Calculated properties

HSE06 hybrid DFT gives substitutional Hf on the Mg site in MgO (charge +1, spin 1/2, about D4h symmetry, nucleus: O with 1 Hf at 2.08 Å and 5 Mg at 2.14 to 2.17 Å, 2.08 Å from the atom with the most spin, mean of 2 alike) an oxygen-17 hyperfine interaction tensor eigenvalue closest to zero of 0.12 MHz, an intermediate-magnitude principal value of the ¹⁷O hyperfine tensor of 2.33 MHz, a ¹⁷O principal hyperfine coupling constant (largest in magnitude) of 2.33 MHz and a core contribution to the ¹⁷O Fermi contact term of -1.22 MHz. HSE06 hybrid DFT predicts that a defect pair of substitutional Zr on the Hf site and substitutional Ta on the Hf site in o-HfO₂ (Pca2₁) (charge -1, spin 1, about C1 symmetry, nucleus: O with 2 Hf at 2.03 to 2.10 Å and 1 Zr at 2.16 Å, 3.56 Å from the atom with the most spin) (remark: the electron may be partly the host's own) has an oxygen-17 hyperfine interaction tensor eigenvalue closest to zero of -4.28 MHz, an intermediate-magnitude principal value of the ¹⁷O hyperfine tensor of -4.43 MHz, a ¹⁷O principal hyperfine coupling constant (largest in magnitude) of -8.05 MHz and a core contribution to the ¹⁷O Fermi contact term of 0.81 MHz. HSE06 hybrid DFT gives a defect pair of a vacant O site and substitutional Y on the Zr site in monoclinic ZrO₂ (P2₁/c) (charge 0, spin 1/2, on the O site with 3 Zr at a mean 2.09 Å, about C1 symmetry, nucleus: O with 3 Zr at 2.11 to 2.30 Å and 1 Y at 2.29 Å, 4.52 Å from the atom with the most spin) an oxygen-17 hyperfine interaction tensor eigenvalue closest to zero of -1.81 MHz, an intermediate-magnitude principal value of the ¹⁷O hyperfine tensor of -2.18 MHz, a ¹⁷O principal hyperfine coupling constant (largest in magnitude) of -11.5 MHz and a core contribution to the ¹⁷O Fermi contact term of 1.86 MHz. HSE06 hybrid DFT gives S on O's site in HfZrO4 (Pc) (polar orthorhombic phase, Hf and Zr in alternate (001) planes, charge +1, spin 1/2, on the O site with 2 Hf and 1 Zr at a mean 2.11 Å, about C1 symmetry, nucleus: O with 2 Hf at 2.07 to 2.20 Å and 1 Zr at 2.17 Å, 2.6 Å from the atom with the most spin) (remark: this charge is never the stable one) an oxygen-17 hyperfine interaction tensor eigenvalue closest to zero of -7.07 MHz, an intermediate-magnitude principal value of the ¹⁷O hyperfine tensor of -7.39 MHz, a ¹⁷O principal hyperfine coupling constant (largest in magnitude) of -56.1 MHz and a core contribution to the ¹⁷O Fermi contact term of 13.8 MHz. HSE06 hybrid DFT gives Mo in an interstitial position in alpha-Al₂O₃ (charge +2, spin 1, about S6 symmetry, nucleus: O with 4 Al at 1.87 to 1.97 Å, 4.25 Å from the atom with the most spin, mean of 6 alike) an oxygen-17 hyperfine interaction tensor eigenvalue closest to zero of -0.24 MHz, an intermediate-magnitude principal value of the ¹⁷O hyperfine tensor of -0.29 MHz, a ¹⁷O principal hyperfine coupling constant (largest in magnitude) of -0.95 MHz and a core contribution to the ¹⁷O Fermi contact term of 0.08 MHz. HSE06 hybrid DFT predicts that a defect pair of a vacant Si site and substitutional P on the Si site in tetragonal HfSiO₄ (I4₁/amd) (charge 0, spin 1/2, about C1 symmetry, nucleus: O with 1 Si at 1.63 Å and 2 Hf at 2.13 to 2.23 Å, 2.66 Å from the atom with the most spin) has an oxygen-17 hyperfine interaction tensor eigenvalue closest to zero of -3.47 MHz, an intermediate-magnitude principal value of the ¹⁷O hyperfine tensor of -3.60 MHz, a ¹⁷O principal hyperfine coupling constant (largest in magnitude) of -13.2 MHz and a core contribution to the ¹⁷O Fermi contact term of 2.31 MHz.